Simulation summary

| Formula | Symmetry | System | Functional | Remark | Result |
|---|---|---|---|---|---|
| Mg5Zr4 | - | (101) film, about 8 Å thick ({103} on the underlying tetragonal axes) | HSE12s | - | calculated E_gap 0.0 eV |
| Mg2Eu | - | slab model of the (10-10) surface, approximately 11 Å thick, with Y on the outermost Eu sites | GGA-PBEsol | doubtful | mean density of states in a window of roughly ±0.2 eV centred on EF 1.201 states/eV per atom |
| B4P3As | Amm2 | neutral B vacancy defect (VB) (next to 1 As and 3 P), supercell size: 32 atoms | optB86b-vdW+U | doubtful | total spin moment per cell 0.036 Bohr magnetons; largest local spin magnetic moment μ_spin 0.005 Bohr magnetons |
| SrNi4In2 | I4/mcm | Sn-for-In substitution (SnIn), 1 in every 8 substituted | HSE | doubtful: it includes the strain energy of another functional's geometry | substitution energy -0.5 eV |